DFT results

TaCo2Pd (Pmmn) by PBEsol+SOC => total magnetic moment per atom 0.3 μ_B/atom